First-principles data

According to r2SCAN, AlHfTa (#194) (at the lattice parameters of TiTaAl) has a single-crystal elastic constant C33 of 435.4 GPa, a single-crystal elastic constant C44 of 86.35 GPa, a Voigt-Reuss-Hill Poisson ratio ν$_{VRH}$ of 0.286, an aggregate compressional wave velocity V$_P$ of 5.251 km s⁻¹, a shear sound speed (polycrystalline) of 2.873 km s⁻¹ and a θ$_D$^el of 374.0 K.
According to TM, Co$_3$NiV$_2$ (#5) has a calculated VBM–CBM gap of 0.00 eV.
According to r2SCAN, AlAu$_2$Ti (#123) has an E$_f$ of -0.45 eV per atom.
According to r2SCAN+rVV10, Al$_2$CaO$_6$Zr (#155) has an electron effective mass m* of 1.40 m₀.
According to N12, CuF$_6$Pb (#147) (remark: doubtful: it includes the strain energy of another functional's geometry) has an E$_f$ of -1.76 eV per atom.
At the HSE06 level, Se$_6$SnTiZr (#8) shows a calculated VBM–CBM gap of 0.63 eV.
According to MACE-MPA-0 (machine-learned potential), Cr$_3$Ti$_2$W (#123) has a bulk elastic modulus of 193 GPa.
According to PBEsol, YMn3Ga9 (C2/m) (+3% uniaxial strain along [001], other dimensions held) has a calculated VBM–CBM gap of 0.00 eV.